DFT results

Compound, Case, Method, Remark, "Log10 of the net rate per site in s⁻¹, ignoring competing reactions (250 °C)", "Log10 of the net rate per site in s⁻¹, ignoring competing reactions (400 °C)", "Log10 of the net rate per site in s⁻¹, ignoring competing reactions (550 °C)"
amorphous SiO2 with 4.1 OH per nm², "reaction O-H* + MoO2Cl2 → O-MoO2Cl* + HCl at a full inhibitor layer of acetic acid (bound by AcOH + OH* → C2H3O2* + H2O; 3.4 per nm²), less one molecule per cell,, 1.45 nm² cell, gas at 10 Pa", transition-state theory on rev-vdW-DF2//r2SCAN+rVV10, not checked against measurements; an unconfirmed saddle; one patch of a glass that a learned potential made; the separated products may be too high; the slab has a lower form; with estimated vibrations, -1.2, -1.1, -0.9